Simulation summary

Task: estimate the PET-OMAD-S (machine-learned potential) result for a Mo_W center in TiWP2 in P-3m1 (1 in 9).
Answer: ΔE_sub -0.43 eV

Task: estimate the PBEsol result for a 2D sheet of PdN2O6.
Answer: electron affinity (EA) 5.28 eV

Q: What does PBEsol give for the (100) surface of LaRuGe in P4/nmm (17.2 Å film)?
A: The E_vac − E_F is 3.35 eV.

Task: estimate the PBEsol result for the (11-20) surface of Co6PdNi in P3m1 (6.3 Å film).
Answer: E_vac − E_F 4.61 eV

Task: estimate the HSE06 result for a Zr_Ti center in Ti2Ni3Si4 in P-3m1 (1 in 8).
Answer: electronic density of states near the Fermi level (within about 0.4 eV) 0.296 states/eV per atom

Q: What does r2SCAN give for a V_Pb^0 center in Sc2PbZrO6 in Pmn2_1 (40-atom cell, from the pure elements)?
A: The defect formation enthalpy ΔH_f is 3.40 eV.

Q: What does LDA give for SrRhO4 in C2/c?
A: The electronic density of states near the Fermi level (within about 0.4 eV) is 0.759 states/eV per atom, the spin polarization near the Fermi level is 11.63 % and the maximum local spin moment is 0.717 μ_B.

Q: What does HSE06 give for ordered Pt3Si0.25Ge0.75 in P-42m?
A: The calculated energy gap is 0.00 eV.